Computed values

1. Ca3NiIrO6 (R-3c): PBE+U largest on-site spin moment 1.750 μ_B
2. LiAg3V4O12 (Cm): DFT-r2SCAN largest on-site spin moment 0.000 μ_B